Calculations on Al-on-Ga substitutional defect near the amorphous HfO$_2$/amorphous InGaZnO$_4$ heterointerface (d$_{int}$ = 2.9 Å (in a-InGaZnO$_4$, from interface #1)) with TASK (remark: one site in one model; the glass itself may hold the carrier; involves a charge at which the stack's own anions bond to each other; the same calculation in HSE06 missed its lab check) yield a defect level (+2/0) above E$_V$ of a-InGaZnO$_4$ of 0.10 eV.

With TASK, we obtain for an O vacancy with 2 N in place of 2 O beside it near the interface of amorphous SiO2 on amorphous InGaZnO4 (3.3 Å into the amorphous InGaZnO4 from interface 1) (remark: one site in one model; a metastable level in HSE06; the glass itself may hold the carrier; the same calculation in HSE06 missed its lab check) a defect level (+1/0) above E$_V$ of a-InGaZnO$_4$ of 0.33 eV.

With HISS, we obtain for chlorine interstitial close to the amorphous Al$_2$O$_3$/amorphous InGaZnO$_4$ interface (a-InGaZnO$_4$, distance to interface 1 = 0.9 Å, q = +1: bonds to 1 Ga + 1 Zn, q = -1: bonds to 1 Ga + 1 Zn) (remark: one site in one model; includes a wider rearrangement of the stack; involves a charge at which the stack's own anions bond to each other; the defect moves or rebonds away from this site; not converged with the cell's size; the same calculation in HSE06 missed its lab check) a defect level (+1/-1) above E$_V$ of a-InGaZnO$_4$ of 1.52 eV.